Computed values

Within an optimally tuned hybrid, MgCN2 (R-3m) is found to have a theoretical band gap of 6.5 eV.
KGaGe (P63/mmc, No. 194) was studied in r²SCAN, where its bulk modulus equals 34 GPa.
CaV3O6 (P42/nmc, No. 137) was studied in r²SCAN, where its elongation of the equilibrium shape equals 1.08, its flatness of the equilibrium shape equals 1, its share of the equilibrium shape on its main form of face equals 25 %, its mean surface energy of the equilibrium shape equals 1.32 J/m², its formation energy of a 5 nm particle equals -2.697 eV per atom and its sphericity of the equilibrium shape equals 0.97.
Within G0W0@r2SCAN, NaMgSb (P4/nmm, No. 129) is found to have a theoretical band gap by G0W0 of 2.07 eV.
Within a hydrogen-like model (on r2SCAN's band mass), Y on Ti's site in Pb3ZrTi2O9 (Pmm2) (remark: a hydrogen-like estimate) is found to have a defect's acceptor level, above the valence-band top of 0.00 eV and a defect's deepest level, from the nearer band edge of 0.00 eV.
Hf9S17 (P3m1, No. 156) was studied in r²SCAN, where its density equals 5.67 g/cm³, its cohesive energy equals 5.85 eV/atom and its states at Fermi level equals 0.35 per eV per atom.
Within r2SCAN+rVV10, Ni3In (P63/mmc) is found to have a volume of 13 Å³ per atom.
ScIrAl5 (112) (P4/mmm, No. 123) was studied in the study of adsorption in HSE06 (starting from r2SCAN's structures), where its adsorption energy of Cl by HSE06 equals -1.934 eV.
Ge2As2Te5 (P-3m1, No. 164) was studied in r2SCAN+rVV10, where its density equals 6.31 g/cm³ and its cohesive energy equals 2.98 eV/atom. When it is measured, the density is 6.3 g/cm³ (trigonal, X-ray density).
Within r²SCAN, Zr4PtAl (100) (I422, No. 97) is found to have a work function of 3.3 eV.
Within HSE06 with spin-orbit coupling, PbTi2O6 (Pbcn, No. 60) is found to have a theoretical band gap of 3.3 eV.
ReRh2Pt (P4/mmm, No. 123) was studied in r²SCAN, where its volume equals 14 Å³ per atom.
Within r²SCAN, the (211) surface of Y2Ni2In (P4/mbm) (slab: large) is found to have an adsorption energy of O by r2SCAN of -2.159 eV.
Ti2SnO6 (P-31m, No. 162) was studied in r2SCANh, where its volume equals 11 Å³ per atom.
Within r²SCAN, MnPtBe2 (Fm-3m, No. 225) is found to have a shear modulus of 66 GPa and a Young's modulus of 174 GPa.
Within r2SCAN, against HSE06's band edges, interstitial Sb in SnWO4 (Pnna) is found to have a defect's deepest level, from the nearer band edge of 0.79 eV.